First-principles data

Calculations on a neutral Y atom on Ga's site in clean GaN(000-1)-(2×2) with Ga adatoms (cell cross-section 1.05 nm² parallel to the surface) with r2SCAN+rVV10 yield a mean length of the Y atom's bonds to the host (in an adatom's place) of 2.18 Å, a mean length of the Y atom's bonds to the host (in the second atomic layer) of 2.25 Å, a mean length of the Y atom's bonds to the host (in the fourth atomic layer) of 2.19 Å and a mean length of the Y atom's bonds to the host (in the sixth atomic layer) of 2.18 Å.